DFT results

a-Al2O3 with 7.2 F/nm², reaction F* + aniline → NHPh* + HF, 1.11 nm² cell; r2SCAN+rVV10 (remark: this method missed its lab check on barriers; one patch of a glass that a learned potential made; the slab has a lower form); energy of the transition state with respect to the separated reactants 0.26 eV
amorphous HfO2 with 6.7 OH/nm², reaction HfCl4 → HfCl3* + Cl* at a full inhibitor layer of iodoethane (bound by EtI → C2H5* + I*; 1.7 per nm²), 1.19 nm² cell; r2SCAN+rVV10 (remark: not checked against measurements; one patch of a glass that a learned potential made); energy of the transition state with respect to the separated reactants -0.76 eV; Ea from the adsorbed state 0.99 eV; TS energy on the inhibited surface relative to that on the uninhibited surface, each at its best site 1.52 eV; final-state energy with products adsorbed, relative to reactants at infinite separation -1.22 eV